Computed values

r2SCAN run on amorphous InGaZnO4 of low density (5.53 g/cm³), Zn atom (bonded to 3 O; to 4 O without the defect; 3.30 Å from the defect) at interstitial H (charge -1; as H on metal; nearest metals Ga at 1.7 Å, Zn at 1.8 Å, Zn at 2.1 Å, Zn at 3.3 Å and Ga at 3.7 Å) (remark: not checked against measurements; a learned potential made the glass; usually not the lowest form at this charge; includes a lasting rearrangement of the glass; without the cell's charged background, about 0.2 eV higher per unit of positive charge; with the core hole its sign may differ) finished: initial-state chemical shift of the Zn 1s binding energy from its mean in the defect-free film = 0.74 eV, initial-state chemical shift of the Zn 1s XPS binding energy from the same atom's defect-free value = 0.76 eV
r2SCAN run on amorphous In-Ga-Zn oxide (In:Ga:Zn = 3:1:2), Zn atom (neighbours O at 1.97, 2.02, 2.12 and 2.17 Å; H at 1.71 Å; nearest metal Ga at 2.74 Å; 1.71 Å from the defect) at interstitial H (charge -1; as H on metal; nearest metals Zn at 1.7 Å, Ga at 1.8 Å, In at 2.6 Å, Ga at 3.2 Å and Zn at 3.2 Å) (remark: not checked against measurements; a learned potential made the glass; usually not the lowest form at this charge; without the cell's charged background, about 0.2 eV higher per unit of positive charge; with the core hole its sign may differ) finished: initial-state chemical shift of the Zn 1s binding energy from its mean in the defect-free film = -0.16 eV, initial-state chemical shift of the Zn 1s XPS binding energy from the same atom's defect-free value = -0.29 eV
r2SCAN run on amorphous mixed oxide of indium, gallium and zinc in the atomic proportions 1:3:6, Zn atom (bonded to 4 O; 3.37 Å from the defect) at interstitial H (charge +1; as a hydroxyl; nearest metals Ga at 2.4 Å, Zn at 2.4 Å, Zn at 2.6 Å, Ga at 3.2 Å and Zn at 3.4 Å) (remark: not checked against measurements; a learned potential made the glass; without the cell's charged background, about 0.2 eV higher per unit of positive charge; with the core hole its sign may differ) finished: initial-state chemical shift of the Zn 1s binding energy from its mean in the defect-free film = -0.20 eV, initial-state chemical shift of the Zn 1s XPS binding energy from the same atom's defect-free value = 0.01 eV
r2SCAN run on amorphous In-Zn oxide (In:Zn = 1:5), Zn atom (bonded to 4 O; 2.98 Å from the defect) at interstitial H (charge +1; as a hydroxyl; nearest metals Zn at 2.4 Å, Zn at 2.5 Å, Zn at 2.6 Å, Zn at 2.6 Å and Zn at 2.7 Å) (remark: not checked against measurements; a learned potential made the glass; includes a lasting rearrangement of the glass; without the cell's charged background, about 0.2 eV higher per unit of positive charge; with the core hole its sign may differ) finished: initial-state chemical shift of the Zn 1s binding energy from its mean in the defect-free film = -0.50 eV, initial-state chemical shift of the Zn 1s XPS binding energy from the same atom's defect-free value = 0.01 eV
r2SCAN run on amorphous In-Zn oxide (In:Zn = 1:3), Zn atom (neighbours O at 1.88, 1.90 and 2.39 Å; H at 1.75 Å; nearest metal Zn at 2.70 Å; 1.75 Å from the defect) at an O vacancy holding one H (charge +1; as H on metal; the missing O was bonded to 2 In and 2 Zn; nearest metals In at 2.1 Å, Zn at 2.2 Å, In at 2.5 Å, Zn at 2.7 Å and Zn at 2.7 Å) (remark: not checked against measurements; a learned potential made the glass; without the cell's charged background, about 0.2 eV higher per unit of positive charge; with the core hole its sign may differ) finished: initial-state chemical shift of the Zn 1s binding energy from its mean in the defect-free film = 1.57 eV, initial-state chemical shift of the Zn 1s XPS binding energy from the same atom's defect-free value = 0.37 eV
r2SCAN run on amorphous mixed oxide of indium, gallium and zinc in the atomic proportions 2:1:1, Zn atom (bonded to 3 O; 3.81 Å from the defect) at an O vacancy (charge 0; the missing O was bonded to 3 In and 1 Zn; nearest metals Zn at 1.7 Å, In at 1.8 Å, In at 2.2 Å, In at 2.6 Å and Zn at 3.5 Å) (remark: not checked against measurements; a learned potential made the glass; with the core hole its sign may differ) finished: initial-state chemical shift of the Zn 1s binding energy from its mean in the defect-free film = 0.48 eV, initial-state chemical shift of the Zn 1s XPS binding energy from the same atom's defect-free value = 0.06 eV
r2SCAN run on amorphous mixed oxide of indium, gallium and zinc in the atomic proportions 1:1:2, Zn atom (bonded to 4 O; 2.77 Å from the defect) at an O vacancy holding one H (charge +1; as H on metal; the missing O was bonded to 2 In and 2 Zn; nearest metals In at 1.9 Å, Zn at 2.5 Å, In at 2.6 Å, Zn at 3.0 Å and Zn at 3.4 Å) (remark: not checked against measurements; a learned potential made the glass; without the cell's charged background, about 0.2 eV higher per unit of positive charge; with the core hole its sign may differ) finished: initial-state chemical shift of the Zn 1s binding energy from its mean in the defect-free film = 0.56 eV, initial-state chemical shift of the Zn 1s XPS binding energy from the same atom's defect-free value = 0.30 eV
r2SCAN run on amorphous mixed oxide of indium, gallium and zinc in the atomic proportions 2:1:3, Zn atom (bonded to 4 O; 3.55 Å from the defect) at an O vacancy holding one H (charge -1; as H on metal; the missing O was bonded to 1 In, 2 Ga and 1 Zn; nearest metals Ga at 1.3 Å, In at 1.7 Å, Zn at 2.7 Å, Ga at 3.1 Å and Zn at 3.3 Å) (remark: not checked against measurements; a learned potential made the glass; metals trap two of the electrons, and in HSE06 such forms are almost never as stable as charge +1; without the cell's charged background, about 0.2 eV higher per unit of positive charge; with the core hole its sign may differ) finished: initial-state chemical shift of the Zn 1s binding energy from its mean in the defect-free film = -0.10 eV, initial-state chemical shift of the Zn 1s XPS binding energy from the same atom's defect-free value = -0.01 eV
r2SCAN run on non-crystalline Ga-Zn oxide of metal composition Ga:Zn = 1:5, Zn atom (bonded to 4 O; 3.84 Å from the defect) at an O vacancy (charge +2; the missing O was bonded to 1 Ga and 2 Zn; nearest metals Zn at 2.0 Å, Ga at 2.0 Å, Zn at 2.5 Å, Zn at 3.2 Å and Ga at 3.2 Å) (remark: not checked against measurements; a learned potential made the glass; without the cell's charged background, about 0.2 eV higher per unit of positive charge; with the core hole its sign may differ) finished: initial-state chemical shift of the Zn 1s binding energy from its mean in the defect-free film = -0.74 eV, initial-state chemical shift of the Zn 1s XPS binding energy from the same atom's defect-free value = -0.03 eV
r2SCAN run on amorphous In-Ga-Zn oxide (In:Ga:Zn = 1:1:4), Zn atom (bonded to 4 O and 1 H; to 4 O without the defect; 1.70 Å from the defect) at an O vacancy holding one H (charge -1; as H on metal; the missing O was bonded to 4 Zn; nearest metals Zn at 1.5 Å, Zn at 1.7 Å, In at 2.1 Å, Zn at 2.7 Å and Zn at 3.3 Å) (remark: not checked against measurements; a learned potential made the glass; it may ionize in a larger cell; metals trap two of the electrons, and in HSE06 such forms are almost never as stable as charge +1; without the cell's charged background, about 0.2 eV higher per unit of positive charge; with the core hole its sign may differ) finished: initial-state chemical shift of the Zn 1s binding energy from its mean in the defect-free film = -0.09 eV, initial-state chemical shift of the Zn 1s XPS binding energy from the same atom's defect-free value = -0.01 eV
r2SCAN run on amorphous Ga-Zn oxide (Ga:Zn = 1:1), Zn atom (bonded to 4 O; 3.34 Å from the defect) at interstitial H (charge -1; as H on metal; nearest metals Ga at 1.6 Å, Zn at 2.4 Å, Ga at 3.0 Å, Ga at 3.2 Å and Zn at 3.3 Å) (remark: not checked against measurements; a learned potential made the glass; usually not the lowest form at this charge; without the cell's charged background, about 0.2 eV higher per unit of positive charge; with the core hole its sign may differ) finished: initial-state chemical shift of the Zn 1s binding energy from its mean in the defect-free film = -0.49 eV, initial-state chemical shift of the Zn 1s XPS binding energy from the same atom's defect-free value = -0.02 eV